Within ωB97M-V/SMD//B3LYP-D4 with no outer waters, [SnCl(OH)4(H2O)]⁻(aq) (octahedral, singlet) is found to have a Sn–Cl Wiberg BO of 0.58, a lowest Sn–hydroxide bond order (Wiberg) of 0.55, a max. WBI(Sn–OH) of 0.57 and a Wiberg bond index between tin and the aqua ligand of 0.22. Within ωB97M-V/SMD//B3LYP-D4 with no outer waters, [SnCl(OH)2]⁻(aq) (trigonal pyramidal, singlet) is found to have a Sn–Cl Wiberg BO of 0.55, a lowest Sn–hydroxide bond order (Wiberg) of 0.59 and a max. WBI(Sn–OH) of 0.61.